DFT results

Within PET-MAD-S 1.6 (machine-learned potential), MoRu (P-6m2, hexagonal) is found to have a formation energy from the elements of 0.08 eV per atom.

Within DFT-PBE, Zr2Ti2VN5 (Immm) (remark: not the ground state) is found to have a formation energy from the elements of -1.50 eV per atom.

B2 CaCd was studied in PET-OMat-S (machine-learned potential), where its formation energy from the elements equals -0.36 eV per atom.

Within PET-OMAD-S (machine-learned potential), NbMoS4 (C2/m, monoclinic) (remark: doubtful: it includes the strain energy of another functional's geometry) is found to have a formation energy from the elements of -1.06 eV per atom.

Within DFT-PBE, a freestanding sheet of ordered W0.5Mo0.5O3 (Pm, monoclinic) (1-layer slab) (remark: doubtful: it includes the strain energy of another functional's geometry) is found to have a formation energy from the elements of -1.99 eV per atom.

Within DFT-r2SCAN, a sheet of Hf3ZrSe6S2 is found to have a formation energy from the elements of -1.62 eV per atom.

Within PBE+D3(BJ), cesium hexafluorostannate(IV) (P-3m1, trigonal) (remark: doubtful: it includes the strain energy of another functional's geometry) is found to have a formation energy from the elements of -2.91 eV per atom.

ordered Si0.5Ge0.5 (P-3m1, trigonal) was studied in DFT-PBEsol (remark: doubtful: it includes the strain energy of another functional's geometry), where its formation energy from the elements equals 0.04 eV per atom.